Calculated properties

With PET-OMat-S (machine-learned potential), we obtain for MnFeAs (P6̄2m, #189) (ε_biax = +1.5% in the (101̄0) plane) an energy relative to the unstrained structure of 3.710 meV/atom and an average of the two in-plane principal stresses (tension taken as positive) of 2.870 GPa.
Calculations on CuSn4 (Ccce) (-2% biaxial strain in the (001) plane) with LDA yield an energy relative to the unstrained structure of 7.428 meV/atom and an average of the two in-plane principal stresses (tension taken as positive) of -2.542 GPa.
Calculations on gamma-WO₃ (ε_biax = +4.5% in the (001) plane) with GGA-PBE yield an energy relative to the unstrained structure of 14.35 meV/atom and an average of the two in-plane principal stresses (tension taken as positive) of 4.575 GPa.
With GGA-PBEsol, we obtain for GaAl₃O₆ (R3, #146) (sheared by +3% between the [112̄0] and [11̄00] axes) an energy relative to the unstrained structure of 3.516 meV/atom and a shear stress τ of 4.242 GPa.
Calculations on Zn5S3Se2 (R3m) (+1.5% biaxial strain in the (10-10) plane) with MACE-MPA-0 (machine-learned potential) yield an energy relative to the unstrained structure of 3.448 meV/atom and an average of the two in-plane principal stresses (tension taken as positive) of 1.685 GPa.
Calculations on TaAs₂ (C2/m, #12) ((010) in-plane biaxial strain of +1.6%, no out-of-plane cell relaxation) with GGA-PBEsol yield an energy relative to the unstrained structure of 10.29 meV/atom and an average of the two in-plane principal stresses (tension taken as positive) of 5.707 GPa.
Calculations on Be₃CdO₄ (Pm, #6) (ε_biax = +3% in the (001) plane) with GGA-PBEsol yield an energy relative to the unstrained structure of 13.31 meV/atom and an average of the two in-plane principal stresses (tension taken as positive) of 7.477 GPa.
With MEAM (force field), we obtain for CoCu (P6̄m2, #187) (ε_biax = +0.8% in the (101̄0) plane) an energy relative to the unstrained structure of 1.300 meV/atom and an average of the two in-plane principal stresses (tension taken as positive) of 2.215 GPa.
Calculations on AlN (ε_biax = -0.75% in the (0001) plane) with MEAM (force field) yield an energy relative to the unstrained structure of 1.329 meV/atom and an average of the two in-plane principal stresses (tension taken as positive) of -2.764 GPa.
With MACE-MPA-0 (machine-learned potential), we obtain for Hf2WVO8 (C2/m) (-3% biaxial strain in the (001) plane) an energy relative to the unstrained structure of 16.33 meV/atom and an average of the two in-plane principal stresses (tension taken as positive) of -6.990 GPa.
With PET-OMat-S (machine-learned potential), we obtain for Sc₂TaNbN₄ (P3m1, #156) ((112̄0) in-plane biaxial strain of +2.4%, no out-of-plane cell relaxation) an energy relative to the unstrained structure of 22.33 meV/atom and an average of the two in-plane principal stresses (tension taken as positive) of 13.07 GPa.
Calculations on Hf₂NiCu (Amm2, #38) ((001) in-plane biaxial strain of +1%, no out-of-plane cell relaxation) with SevenNet-0 (machine-learned potential) yield an energy relative to the unstrained structure of 2.486 meV/atom and an average of the two in-plane principal stresses (tension taken as positive) of 2.376 GPa.